Calculated properties

When the (11-20) Cd1 Hg1 Se1 Te1 surface (P3m1, No. 156) (9.1 Å film) is calculated with DFT-LDA, the electron affinity is 4.72 eV.